Simulation summary

r2SCAN+rVV10 predicts that a single Pt adatom on graphene under 1.5% of biaxial tension has a shortest interatomic distance to C at the top of the lowest hopping barrier of 2.01 Å, an adatom z coordinate at the saddle point of the easiest hop, with the clean surface's topmost atom at z = 0 of 2.10 Å, a QTAIM (Bader) charge at the saddle point of the lowest-barrier hop of 0.05 e and an abs(ms) of the adatom from Hirshfeld partitioning, saddle point of the lowest-barrier hop of 0.00 μB. r2SCAN+rVV10 predicts that an isolated S adatom on the bare TiC(100) surface has an adatom–C bond length (shortest) at the most stable site of 1.75 Å, a perpendicular height over the clean surface's highest atom, in the most favorable site of 1.62 Å, a Bader charge in the ground-state adsorption site of -0.45 e and a size of the adatom's Hirshfeld spin moment at its lowest-energy binding site of 0.00 μB.